Computed values

[r²SCAN] Pt3Fe2V3 (space group Immm): electrons per atom (filled shells, V 3d) = 3.9, band centre from the Fermi level (filled shells, V 3d) = -1.90 eV, electrons per atom (filled shells, Fe 3d) = 6.6, band centre from the Fermi level (filled shells, Fe 3d) = -3.11 eV, electrons per atom (filled shells, Pt 5d) = 8.9, band centre from the Fermi level (filled shells, Pt 5d) = -4.06 eV
[r²SCAN] Sn2GaPd4Ca (space group R-3m): electrons per atom (filled shells, Pd 4d) = 9.4, band centre from the Fermi level (filled shells, Pd 4d) = -3.38 eV, electrons per atom (filled shells, Ga 4s) = 1.2, band centre from the Fermi level (filled shells, Ga 4s) = -7.32 eV, electrons per atom (filled shells, Ga 4p) = 2.1, band centre from the Fermi level (filled shells, Ga 4p) = -4.30 eV
[r²SCAN] HfGaSe (space group P4/nmm): electrons per atom (filled shells, Ga 4s) = 1.0, band centre from the Fermi level (filled shells, Ga 4s) = -6.23 eV, electrons per atom (filled shells, Ga 4p) = 2.2, band centre from the Fermi level (filled shells, Ga 4p) = -2.87 eV, electrons per atom (filled shells, Hf 5d) = 3.0, band centre from the Fermi level (filled shells, Hf 5d) = -2.78 eV
[r²SCAN] Sn2Ni21P6 (space group Fm-3m): electrons per atom (filled shells, P 3p) = 3.8, band centre from the Fermi level (filled shells, P 3p) = -6.18 eV
[r2SCAN+rVV10] C20H14O2S2 (space group C2/c): electrons per atom (filled shells, C 2p) = 2.8, band centre from the valence band top (filled shells, C 2p) = -4.98 eV, electrons per atom (filled shells, H 1s) = 0.7, band centre from the valence band top (filled shells, H 1s) = -5.52 eV, electrons per atom (filled shells, O 2p) = 4.6, band centre from the valence band top (filled shells, O 2p) = -3.44 eV
[r2SCAN+rVV10] SnTlKBr6 (space group P-31c): electrons per atom (filled shells, K 3p) = 6.0, band centre from the valence band top (filled shells, K 3p) = -12.17 eV, electrons per atom (filled shells, Tl 6s) = 2.0, band centre from the valence band top (filled shells, Tl 6s) = -3.44 eV, electrons per atom (filled shells, Tl 6p) = 0.8, electrons per atom (filled shells, Sn 5s) = 1.2
[r²SCAN] ZnCoTi3 (space group P2_1/m): electrons per atom (filled shells, Ti 3d) = 3.0, band centre from the Fermi level (filled shells, Ti 3d) = -1.59 eV, electrons per atom (filled shells, Co 3d) = 7.9, band centre from the Fermi level (filled shells, Co 3d) = -2.49 eV, electrons per atom (filled shells, Zn 3d) = 9.9, band centre from the Fermi level (filled shells, Zn 3d) = -7.33 eV
[r2SCAN+rVV10] C14H18 (space group P2_1/c): electrons per atom (filled shells, C 2p) = 3.1, band centre from the valence band top (filled shells, C 2p) = -4.61 eV, electrons per atom (filled shells, H 1s) = 0.7, band centre from the valence band top (filled shells, H 1s) = -5.77 eV